DFT results

third saddle point along the aqueous acidic hydrolysis path of the Si-N bond of Si(NH₂)₂(OH)-NHSiH₃ (cluster model for silicon nitride) with H₃O⁺, 1 further explicit water, etchant at 1 mol/L, associative path; at this point: 2 H transfers by ωB97M-V/SMD//B3LYP-D4 -> Si–N(leaving group) Wiberg bond index 0.53, intrinsic atomic orbital (IAO) charge on the Si center 1.82 e, leaving-nitrogen IAO charge -1.00 e
third transition state in the aqueous cleavage of the Si-N bond of Si(NH2)(OH)2-N(SiH3)2 (a cluster model of silicon nitride) by OH⁻ with N(CH3)4⁺, 3 further explicit waters, etchant at 1 mol/L, its parts already together, associative path; at this point: H transfer by ωB97M-V/SMD//B3LYP-D4 -> Si–N(leaving group) Wiberg bond index 0.58, intrinsic atomic orbital (IAO) charge on the Si center 1.78 e, leaving-nitrogen IAO charge -1.32 e
first intermediate of H₃PO₄-assisted hydrolysis of the Si-N bond of the SiBN cluster model SiF₃-NHBH₂ in aqueous solution, 3 further explicit waters, etchant at 1 mol/L, associative path; at this point: adduct by ωB97M-V/SMD//B3LYP-D4 -> Si–N(leaving group) Wiberg bond index 0.70, intrinsic atomic orbital (IAO) charge on the Si center 2.00 e, leaving-nitrogen IAO charge -0.97 e, Wiberg index of the Si–O bond just formed 0.55
the first transition state in the aqueous cleavage of the Si-N bond of Si(OH)3-NHSi(OH)3 (a cluster model of silicon nitride) by HF2⁻ with NH4⁺, 3 further explicit waters, etchant at 1 mol/L, its parts already together, associative path; at this point: Si-F forms by ωB97M-V/SMD//B3LYP-D4 -> Si–N(leaving group) Wiberg bond index 0.74, intrinsic atomic orbital (IAO) charge on the Si center 1.87 e, leaving-nitrogen IAO charge -1.22 e, Wiberg bond index of the forming Si–F bond 0.20
first transition state in the aqueous cleavage of the Si-N bond of Si(OSi(OH)3)(OH)2-NHSiH3 (a cluster model of nitride with silica on it) by HO2⁻ (keeping its O-O bond), 3 further explicit waters, etchant at 1 mol/L, associative path; at this point: Si-O forms by ωB97M-V/SMD//B3LYP-D4 -> Si–N(leaving group) Wiberg bond index 0.76, intrinsic atomic orbital (IAO) charge on the Si center 1.87 e, leaving-nitrogen IAO charge -1.20 e, Wiberg bond index of the forming Si–O bond 0.16
second transition state for cleavage of the Si-N bond in the silicon nitride cluster model Si(NHSiH₃)(OH)₂-NHSiH₃ by aqueous HF₂⁻, 3 further explicit waters, etchant at 1 mol/L, associative path; at this point: 2 H transfers by ωB97M-V/SMD//B3LYP-D4 -> Si–N(leaving group) Wiberg bond index 0.76, intrinsic atomic orbital (IAO) charge on the Si center 1.81 e, leaving-nitrogen IAO charge -1.18 e
third reaction intermediate for H₂PO₄⁻-induced rupture of the Si-N bond in a Si(NHSiH₃)₂(NH₂)-NH₂ cluster representing silicon nitride, in aqueous solution, 3 further explicit waters, etchant at 1 mol/L, associative path; at this point: adduct by ωB97M-V/SMD//B3LYP-D4 -> Si–N(leaving group) Wiberg bond index 0.45, intrinsic atomic orbital (IAO) charge on the Si center 1.73 e, leaving-nitrogen IAO charge -0.77 e, Wiberg index of the Si–O bond just formed 0.67
third transition state in the aqueous cleavage of the Si-N bond of Si(NH2)(OH)2-NHSiH3 (a cluster model of silicon nitride) by HO2⁻ (keeping its O-O bond), 3 further explicit waters, etchant at 1 mol/L, associative path; at this point: Si-N breaks by ωB97M-V/SMD//B3LYP-D4 -> Si–N(leaving group) Wiberg bond index 0.12, intrinsic atomic orbital (IAO) charge on the Si center 1.84 e, leaving-nitrogen IAO charge -0.99 e
third transition state in the aqueous cleavage of the Si-N bond of SiCl(OH)2-NHSiH3 (a cluster model of nitride with leftover Cl) by H2F3⁻, 3 further explicit waters, etchant at 1 mol/L, associative path; at this point: Si-N breaks by ωB97M-V/SMD//B3LYP-D4 -> Si–N(leaving group) Wiberg bond index 0.20, intrinsic atomic orbital (IAO) charge on the Si center 1.79 e, leaving-nitrogen IAO charge -0.98 e
first intermediate of NH₃-assisted hydrolysis of the Si-N bond of the SiCN cluster model Si(CH₂SiH₃)(OH)₂-NHSiH₃ in aqueous solution, 3 further explicit waters, etchant at 1 mol/L, associative path; at this point: adduct by ωB97M-V/SMD//B3LYP-D4 -> Si–N(leaving group) Wiberg bond index 0.71, intrinsic atomic orbital (IAO) charge on the Si center 1.71 e, leaving-nitrogen IAO charge -1.16 e
third intermediate in the aqueous cleavage of the Si-N bond of SiF3-NHBH2 (a cluster model of SiBN) by acid hydrolysis with H3O⁺, 3 further explicit waters, etchant at 1 mol/L, associative path; at this point: adduct by ωB97M-V/SMD//B3LYP-D4 -> Si–N(leaving group) Wiberg bond index 0.45, intrinsic atomic orbital (IAO) charge on the Si center 1.99 e, leaving-nitrogen IAO charge -0.83 e